DFT results

Task: estimate the transition-state theory on r²SCAN+rVV10 (no better than guessing on published processes) result for the initial uptake of methoxo(methyl)bis(methylcyclopentadienyl)hafnium after the inhibitor bis(dimethylamino)dimethylsilane (100 Pa; a full layer wherever it stays) on W(110) (bare) against a-Si3N4 terminated by NH2 at 4.3 per nm² and NH at 4.3 per nm² (precursor at 10 Pa) (remark: this method missed its lab check on sticking probabilities; first steps on ideal surfaces, not a film's selectivity; one patch of a glass that a learned potential made; the slab has a lower form; this approach missed its lab check on selectivity; uptake on W(110) may be too high).
Answer: log10 of the uptake selectivity for W(110) over Si3N4 (ratio of rates) at 150 °C -3.7, log10 of the uptake selectivity for W(110) over Si3N4 (ratio of rates) at 250 °C -2.9 and log10 of the uptake selectivity for W(110) over Si3N4 (ratio of rates) at 350 °C -2.3